{"formula": "Nb4Mo", "sg": "I4/m, No. 87", "xc": "PBEsol", "theoretical band gap [eV]": 0.00}